First-principles data

1. vaterite CaCO3 (Ama2 model): DFT (r2SCAN) density-of-states mass of conduction electrons 2.3 m₀, effective density of states in the conduction band at 300 K 8.9e+19 cm⁻³, energy distance from the lowest conduction band to the next 0.37 eV, hole effective mass mp* 3.5 m₀, density-of-states mass md* for holes 7.0 m₀, valence-band effective DOS at 300 K 4.7e+20 cm⁻³
2. Ba3Ta2VO9 (#164): r2SCAN+U C11 278 GPa, C12 84.8 GPa, C13 85.1 GPa, C33 277 GPa, C44 98.0 GPa, C14 -3.6 GPa
3. Ca2PdGe3 (Fmmm): DFT (r2SCAN) avg. Bader charge (Ca) 1.43 e, avg. Bader charge (Pd) -0.95 e, avg. Bader charge (Ge) -0.64 e
4. LaMg2SnN (#123): DFT (r2SCAN) magnitude of the N quadrupole coupling constant 3.15 MHz, highest N NQR frequency 2.37 MHz
5. Sc2TiZnN (#123): DFT (r2SCAN) C11 269 GPa, C12 43.5 GPa, C13 64.2 GPa, C33 292 GPa, C44 100 GPa, C66 87.7 GPa
6. Zr3NiIr2Zn2Al (#38): DFT (r2SCAN) spectral reflectance R(λ) at 450 nm 54 %, spectral reflectance R(λ) at 550 nm 57 %, spectral reflectance R(λ) at 633 nm 54 %, spectral reflectance R(λ) at 650 nm 53 %
7. cubic Sr2NiIrO6: r2SCAN+U Weiss temperature 71 K
8. RhGeTe (P21): DFT (r2SCAN) number of electrons in occupied 4d states per Rh atom 8.3, occupied Rh 4d band centre relative to the VBM -2.91 eV, number of electrons in occupied 4s states per Ge atom 1.6, occupied Ge 4s band centre relative to the VBM -8.20 eV, number of electrons in occupied 4p states per Ge atom 2.5, occupied Ge 4p band centre relative to the VBM -3.00 eV
9. Sc2AsSe (#59): DFT (r2SCAN) number of electrons in occupied 4p states per Se atom 4.8, occupied Se 4p band centre relative to EF -4.98 eV
10. Ga2Te2S (#44): r2SCAN+rVV10 shifted to the HSE06 gap calculated energy difference ΔE (absorption onset minus band gap) 0.27 eV, direct absorption onset at α = 10 μm⁻¹ 2.89 eV, α_direct at λ = 589 nm 0.00 per μm, theoretical maximum power conversion efficiency of a 0.5 μm thick solar cell from direct absorption 11.0 %
11. Sc2GaBi (#63): DFT (r2SCAN) mean imaginary dielectric constant ε₂ due to interband transitions at wavelengths of 800 to 2500 nm 21
12. CaMnF4 (#125): r2SCAN+U density-of-states mass of conduction electrons 0.55 m₀, effective density of states in the conduction band at 300 K 1e+19 cm⁻³, gap to the next-higher conduction band in the same spin channel 1.01 eV, hole effective mass mp* 12 m₀, density-of-states mass md* for holes 15 m₀, valence-band effective DOS at 300 K 1.5e+21 cm⁻³